AM05 gives tetragonal SrRhGa [P4/nmm] (-0.75% biaxial strain in the (001) plane) an electronic density of states near the Fermi level (within about 0.2 eV) of 0.334 states/eV per atom, an elastic strain energy of 1.078 meV atom⁻¹ and a direction-averaged in-plane stress σ_ip (positive for tension) of -0.890 GPa.
DFT-LDA predicts that SrCaRh2Zn [Imm2] (remark: doubtful: it includes the strain energy of another functional's geometry) has a formation energy per atom of -0.37 eV atom⁻¹.